First-principles data

formula	symmetry	case	functional	remark	result	observed
monoclinic Sn4Ni4AuAg	Pm	+2.4% uniaxial strain along [010]	SevenNet-l3i5 (machine-learned potential)	-	volume 17.5 Å³ per atom	-
trigonal MoW2Se9	P-3m1	-	PBEsol	-	near-Fermi-level density of states (DOS, window half-width ≈ 0.4 eV) 0.749 states/eV per atom	-
monoclinic MoCoSc2O6	C2/m	-	optB88-vdW	-	near-Fermi-level density of states (DOS, window half-width ≈ 0.2 eV) 0.597 states/eV per atom; spin polarisation near the Fermi level 15.42 %; largest atomic spin magnetic moment 1.851 μ_B	-
rhombohedral Al3Ga4As7	R3m	-	PBEsol	-	harmonic average of the effective mass of holes over crystal directions 0.141 m_0	-
B2 AlSc	Pm-3m	-	MACE-MPA-0 (machine-learned potential)	-	volume 19.6 Å³ per atom	-
trigonal GeSiC2	P3m1	+2% biaxial strain in the (0001) plane, other dimensions held	GW (G0W0 from PBEsol)	-	theoretical VBM–CBM gap 2.46 eV	-
trigonal Al10WTi	P312	-	rSCAN	-	volume 15.5 Å³ per atom	-
tetragonal Sn2KBr5	I4/mcm	-	r2SCAN	-	theoretical VBM–CBM gap 2.60 eV	-
rock-salt ZnO	-	-	LDA	-	θ_D from elastic constants 512.9 K	ZnO (P63mc): Debye temperature 416 K
monoclinic Zn2CdMgO4	Pm	-	PBEsol	-	electron effective mass 0.16 m_0	-
CdMgSn2O6	R3	-	PBE	-	volume 12.6 Å³ per atom	-
monoclinic MnCdS2	Cm	-	HSE06	-	theoretical VBM–CBM gap 2.89 eV	Mn0.5Cd0.5S (alloy): optical gap 2.24 eV (powder, direct-gap plot, (αhν)^2, diffuse reflectance Tauc plot)
monoclinic W4S5Se3	Pm	+3% biaxial strain in the (001) plane	r2SCAN+D3(BJ)	-	unit cell dimension a 5.734 angstrom; b-axis lattice constant 3.314 angstrom; lattice parameter c 12.57 angstrom; theoretical density 7.876 g/cm^3; ⟨d_NN⟩ 2.455 angstrom; shortest Se nearest-neighbour distance 2.542 angstrom	-
rhombohedral AlIn3O6	R3	-	revPBE	doubtful	harmonic average of the effective mass of holes over crystal directions 1.722 m_0	-
ZrSSe	-	2D form, +3% biaxial strain in its plane	PET-OMat-S (machine-learned potential)	-	E(ε) − E(0) 17.06 meV/atom; avg. in-plane σ_2D (tension > 0) 2.135 N/m	-
spinel In2ZnO4	-	+2% uniaxial strain along [111]	PBE	-	volume 13.4 Å³ per atom	-